DFT results

C5H11NNiO7S (space group P2_1) | r2SCAN+rVV10 | shear elastic modulus 9.0 GPa | tensile modulus 24.2 GPa | Poisson's ratio 0.35 | mass density 2.06 g/cm^3 | B 25.8 GPa | elastic anisotropy index Aᵁ 1.9
Cl7 Cs3 Pu1 (space group Cm) | r2SCAN+rVV10 | saturation magnetization 0.12 T